First-principles data

According to r2SCAN, an O atom (bonded to 3 In and 2 Ga; 3.87 Å from the defect) at interstitial H (charge +1; as a hydroxyl; nearest metals In at 2.5 Å, Ga at 2.6 Å, Ga at 2.7 Å, Zn at 2.7 Å and In at 3.0 Å) in a-InGaZnO4 (remark: such values missed their lab check; a learned potential made the glass; the sign means little, as η is near 1) has a quadrupole coupling C_Q of ¹⁷O of -2.26 MHz and a field-gradient asymmetry η of 0.96.